DFT results

In3SbP2 [#9]
functional: PBE
mean distance from the In site to its 4 nearest neighbours: 2.679 Å

InTaN2O [C2/m]
functional: PBEsol
mean distance from the In site to its 4 nearest neighbours: 2.263 Å

yttrium scandium indium nitride (Y3Sc2InN6) [#10]
functional: r2SCAN
mean distance from the In site to its 4 nearest neighbours: 2.410 Å

In4Sb3Bi [#8]
functional: PBEsol
mean distance from the In site to its 4 nearest neighbours: 2.845 Å

In8Te3Se3S2 [Pm]
functional: PBE+D3(BJ)
mean distance from the In site to its 4 nearest neighbours: 2.728 Å

In4PAsSb2 [Pm]
functional: PBE
mean distance from the In site to its 4 nearest neighbours: 2.754 Å

In3Al2BN6 [#8]
functional: PBEsol
mean distance from the In site to its 4 nearest neighbours: 2.105 Å

YScIn4N6 [Cm]
functional: r2SCAN
mean distance from the In site to its 4 nearest neighbours: 2.172 Å

InTeI [#14]
functional: r²SCAN+D3(BJ)
mean distance from the In site to its 4 nearest neighbours: 2.895 Å

In4PAs3 [#6]
functional: PBEsol
mean distance from the In site to its 4 nearest neighbours: 2.615 Å

indium aluminum antimonide (In3Al2Sb5) [#5]
functional: r2SCAN
mean distance from the In site to its 4 nearest neighbours: 2.833 Å

gallium indium nitride (Ga5InN6) [#8]
functional: PBEsol
mean distance from the In site to its 4 nearest neighbours: 2.115 Å

indium scandium aluminum oxide (InScAl2O6) [#14]
functional: PBE
mean distance from the In site to its 4 nearest neighbours: 2.130 Å

Sc2InGaO6 [Cm]
functional: PBEsol
mean distance from the In site to its 4 nearest neighbours: 2.016 Å

InGa4AlN6 [Cm]
functional: PBE
mean distance from the In site to its 4 nearest neighbours: 2.157 Å

scandium indium aluminum nitride (ScIn4Al3N8) [#6]
functional: r2SCAN
mean distance from the In site to its 4 nearest neighbours: 2.131 Å

In2Al3BN6 [Cm]
functional: PBE
mean distance from the In site to its 4 nearest neighbours: 2.123 Å

In4B3P7 [#8]
functional: PBE
mean distance from the In site to its 4 nearest neighbours: 2.536 Å

ScInAl2N4 [Pm]
functional: PBEsol
mean distance from the In site to its 4 nearest neighbours: 2.112 Å

indium aluminum nitride (InAl3N4) [#6]
functional: PBE
mean distance from the In site to its 4 nearest neighbours: 2.129 Å

GaIn2BN4 [Pm]
functional: PBEsol
mean distance from the In site to its 4 nearest neighbours: 2.128 Å

In2AsPO8 [#5]
functional: PBE
mean distance from the In site to its 4 nearest neighbours: 2.139 Å

indium aluminum oxide (InAl3O6) [#8]
functional: PBE
mean distance from the In site to its 4 nearest neighbours: 2.011 Å

indium aluminum nitride (InAl7N8) [#8]
functional: PBEsol
mean distance from the In site to its 4 nearest neighbours: 2.090 Å

Ga3InO6 [Cm]
functional: PBE
mean distance from the In site to its 4 nearest neighbours: 2.032 Å

scandium indium nitride (ScIn3N4) [#8]
functional: r2SCAN
mean distance from the In site to its 4 nearest neighbours: 2.167 Å

In2AlN3 [Cm]
functional: PBEsol
mean distance from the In site to its 4 nearest neighbours: 2.139 Å